DFT results

PdSi9 in No. 164 by DFT-r2SCAN => net moment 0.00 μB per atom
CrGaO3 in No. 155 by r2SCAN+U => net moment 0.00 μB per atom